First-principles data

## NbWSe4 (P2/m)
HSE06 results
computed Eg: 0.00 eV

## RuCoNiAl3 (P4mm), +1% biaxial strain in the (110) plane
HSE03 results
computed Eg: 0.00 eV